Simulation summary

| Compound | Symmetry | System | Method | Remark | Result |
|---|---|---|---|---|---|
| Pt₂Pd₂GeSi₃ | Pm, No. 6 | - | vdW-DF | - | density of states within about 0.2 eV of the Fermi level 0.285 states/eV per atom |
| α-NiS | P6₃/mmc, No. 194 | -1% axial strain in the [1-100] direction | PBE | - | density of states within about 0.2 eV of the Fermi level 0.619 states/eV per atom |
| LaYV₂O₆ | P4/mmm, No. 123 | - | r2SCAN | not the ground state | density of states within about 0.2 eV of the Fermi level 0.423 states/eV per atom |
| W₂MoGeSi₅ | Cm, No. 8 | -1.5% axial strain in the [001] direction | PBE | - | density of states within about 0.2 eV of the Fermi level 0.119 states/eV per atom; energy relative to the unstrained cell 3.499 meV/atom; uniaxial stress, positive in tension -5.362 GPa |
| TmSb | Fm-3m | - | r2SCAN+rVV10 | doubtful: the average over energy may be far from the value at the Fermi level itself, and can even change the other way | density of states within about 0.2 eV of the Fermi level 2.561 states/eV per atom |
| Ta₂TiC₃ | P-3m1, No. 164 | - | rev-vdW-DF2 | - | density of states within about 0.2 eV of the Fermi level 0.315 states/eV per atom |
| Pt₂Si₃ | P6₃/mmc, No. 194 | -0.75% isotropic strain within the (0001) plane | LAK | - | density of states within about 0.2 eV of the Fermi level 0.251 states/eV per atom |
| In₃NSb₂ | P3m1, No. 156 | - | PBEsol | - | density of states within about 0.2 eV of the Fermi level 0.278 states/eV per atom |
| B₂NAs | P-3m1, No. 164 | - | GFN1-xTB (tight binding) | doubtful: it relaxed to a cell whose proportions differ from the given one's by over 8% | density of states within about 0.2 eV of the Fermi level 0.155 states/eV per atom |
| HfN | P6₃/mmc, No. 194 | starting from the P63/mmc structure | PBEsol | - | density of states within about 0.2 eV of the Fermi level 0.252 states/eV per atom; mean Fermi velocity 5.122 10⁵ m/s |
| FeCoPdNi | Pmmm | - | PBE | - | density of states within about 0.2 eV of the Fermi level 0.668 states/eV per atom; spin polarisation near the Fermi level -58.19 %; largest spin moment on one atom 2.898 μB |
| rock-salt ZrC | Fm-3m, No. 225 | - | PBE | - | density of states within about 0.2 eV of the Fermi level 0.153 states/eV per atom; mean Fermi velocity 5.609 10⁵ m/s |
| Co4C2AsCl | P-6m2 | - | LAK | - | density of states within about 0.2 eV of the Fermi level 0.372 states/eV per atom |
| Ca₂CuO₂Cl₂ | I4/mmm, No. 139 | - | LDA | - | density of states within about 0.2 eV of the Fermi level 0.117 states/eV per atom |
| Pd₃PtGe₂Si₂ | Pm, No. 6 | +1% axial strain in the [100] direction | PBE | - | density of states within about 0.2 eV of the Fermi level 0.275 states/eV per atom |
| ZrSnSe4 | P-4m2 | - | LDA | - | density of states within about 0.2 eV of the Fermi level 0.200 states/eV per atom |